At the r²SCAN level, NaLaO₂ in I4₁/amd shows a theoretical density of 4.90 g/cm^3, a decomposition energy (negative if stable) of -80 meV atom⁻¹ and an E_coh of 5.56 eV per atom. At the r²SCAN level, VRh in Cmmm shows a B_0 of 226 GPa.